Task: estimate the DFT (LDA) result for Co2PtAl4 in Cm (remark: doubtful: it includes the strain energy of another functional's geometry).
Answer: formation energy -0.5 eV atom⁻¹

Task: estimate the PBE+D3(BJ) result for SnO₂ (tin dioxide) in P6₃/mmc, #194 (remark: doubtful: it includes the strain energy of another functional's geometry).
Answer: formation energy -1.0 eV atom⁻¹
In the lab, SnO2 (tetragonal, P42/mnm) shows a formation enthalpy of -577.63 kJ/mol (298 K).

Q: What does DFT (LDA) give for ZrTiSi₂ in Cmmm, #65?
A: The formation energy is -0.6 eV atom⁻¹.

Task: estimate the RPBE result for Sr2HfZrO6 in I4/m (remark: doubtful: it includes the strain energy of another functional's geometry).
Answer: formation energy -3.1 eV atom⁻¹

Task: estimate the DFT-r2SCAN result for BaSrTi₂O₆ (BST50) in Fm3̄m, #225 (remark: doubtful: it includes the strain energy of another functional's geometry).
Answer: formation energy -3.4 eV atom⁻¹

Task: estimate the BLYP result for Mg₂CdO₃ in Immm, #71.
Answer: formation energy -2.4 eV atom⁻¹

Q: What does DFT-PBEsol give for Nb2Mo2CP3 in P3m1?
A: The formation energy is -0.7 eV atom⁻¹.

Task: estimate the DFT-PBEsol result for TaNbCo₄ in P6̄m2, #187.
Answer: formation energy -0.2 eV atom⁻¹

Q: What does DFT-PBE give for CoSi₂ (cobalt disilicide) in P6/mmm, #191?
A: The formation energy is 0.3 eV atom⁻¹.
When CoSi2 (CaF2 type, Fm-3m) is measured, the formation enthalpy is -23.6 kcal/mol (298 K).

Q: What does DFT (LDA) give for AlNbO4 in P-1 (remark: doubtful: it includes the strain energy of another functional's geometry)?
A: The formation energy is -3.1 eV atom⁻¹.

Task: estimate the PBE+D2 result for NaPO₃ (sodium metaphosphate) in R3m, #160 (remark: doubtful: it includes the strain energy of another functional's geometry).
Answer: formation energy -2.0 eV atom⁻¹
In the lab, (NaPO3)3 (Pnma) shows a formation enthalpy of -873 kcal/mol (298 K).

Task: estimate the DFT-PBE result for Zn₂InSc₃O₈ in R3̄m, #166 (remark: doubtful: it includes the strain energy of another functional's geometry).
Answer: formation energy -2.5 eV atom⁻¹

Task: estimate the DFT-PBEsol result for MoCo₂Al in P4/mmm, #123.
Answer: formation energy -0.1 eV atom⁻¹

Q: What does DFT (LDA) give for a sheet of MgHgBr4?
A: The formation energy is -1.2 eV atom⁻¹.

Task: estimate the PET-OMAD-S (machine-learned potential) result for Hf₃Nb₃C₄ in P3m1, #156.
Answer: formation energy -0.6 eV atom⁻¹

Q: What does DFT-r2SCAN give for Nb₂S₃Se in P3̄m1, #164 (remark: doubtful: it includes the strain energy of another functional's geometry)?
A: The formation energy is -1.2 eV atom⁻¹.

Task: estimate the DFT-r2SCAN result for AlVO₃ in R3c, #161 (remark: doubtful: it includes the strain energy of another functional's geometry).
Answer: formation energy -2.9 eV atom⁻¹

Q: What does SevenNet-l3i5 (machine-learned potential) give for HfN in F-43m?
A: The formation energy is -1.5 eV atom⁻¹.
In experiments on HfN (B1, Fm-3m), the formation enthalpy is -88.2 kcal/mol (298 K).

Task: estimate the PBE+D3(BJ) result for Hf₅S₃Se₇ in Cm, #8.
Answer: formation energy -1.4 eV atom⁻¹

Task: estimate the DFT-r2SCAN result for NaBiS₂ (sodium bismuth sulfide) in Fdd2, #43.
Answer: formation energy -0.9 eV atom⁻¹

Q: What does PET-MAD-S 1.6 (machine-learned potential) give for LiNbS₃ in R3c, #161?
A: The formation energy is -1.1 eV atom⁻¹.

Task: estimate the SevenNet-0 (machine-learned potential) result for Al3B5P8 in P3m1 (remark: doubtful: it includes the strain energy of another functional's geometry).
Answer: formation energy 0.0 eV atom⁻¹

Q: What does PET-MAD-S 1.6+D3(BJ) (machine-learned potential) give for Ru₄Ge₃Sn in R3, #146?
A: The formation energy is -0.2 eV atom⁻¹.

Task: estimate the DFT-PBE result for Mn₂IrSi₂ in Pnnm, #58.
Answer: formation energy -0.2 eV atom⁻¹

Q: What does PET-OMat-S (machine-learned potential) give for FePt₉ in P6̄m2, #187?
A: The formation energy is 0.0 eV atom⁻¹.

Q: What does MACE-MPA-0+D3(BJ) (machine-learned potential) give for InLuO₃ in R32, #155?
A: The formation energy is -2.8 eV atom⁻¹.

Task: estimate the DFT-PBEsol result for antiperovskite AlCo₃C (remark: doubtful: it includes the strain energy of another functional's geometry).
Answer: formation energy -0.3 eV atom⁻¹

Task: estimate the DFT (LDA) result for MgHgI₄ in P4̄m2, #115 (remark: doubtful: it includes the strain energy of another functional's geometry).
Answer: formation energy -1.0 eV atom⁻¹

Q: What does DFT-PBEsol give for Li2BiSbF12 in P-1?
A: The formation energy is -2.3 eV atom⁻¹.

Task: estimate the PBE+U result for Sr₄Mn₆MoO₁₆ in I4̄3m, #217.
Answer: formation energy -2.3 eV atom⁻¹

Q: What does DFT-PBE give for InAlCO in P6₃mc, #186?
A: The formation energy is -0.6 eV atom⁻¹.

Q: What does DFT (LDA) give for Sn₄S₇Se in R3m, #160?
A: The formation energy is -0.5 eV atom⁻¹.